Calculated properties

C12Cl8N4S2 [C2/m] / r²SCAN+D4 / theoretical electronic band gap: 0.19 eV